First-principles data

## Hf₄BaTe₈ (R3̄m)
r2SCAN+rVV10 results
energy of formation: -1.1 eV per atom

## TaEu₂KO₆ (C2/m)
r²SCAN results
energy of formation: -3.0 eV per atom

## Sn₃ZnMg₄ (P4/mmm)
r²SCAN results
energy of formation: -0.1 eV per atom

## Pt₄SrBa₂Sb₃ (P4̄m2)
r2SCAN+rVV10 results
energy of formation: -0.9 eV per atom

## YNbO₄ (yttrium orthoniobate) (I4₁/amd)
r²SCAN results
energy of formation: -3.3 eV per atom

## YNi3Pt2 (P6/mmm)
r²SCAN results
energy of formation: -0.6 eV per atom

## Al₅GaZn₄ (C2/m)
r²SCAN results
energy of formation: 0.1 eV per atom

## Sn₃KBr₇ (C2/m)
r2SCAN+rVV10 results
energy of formation: -1.0 eV per atom

## Al₇PdSr₂ (P4̄m2)
r²SCAN results
energy of formation: -0.4 eV per atom

## Rb₃BAs₂ (C2/c)
r2SCAN+rVV10 results
energy of formation: -0.5 eV per atom

## Th₅NiSe₄ (I4/m)
r2SCAN+rVV10 results
energy of formation: -1.5 eV per atom

## AgSc₃N (Pm3̄m)
r²SCAN results
energy of formation: -1.0 eV per atom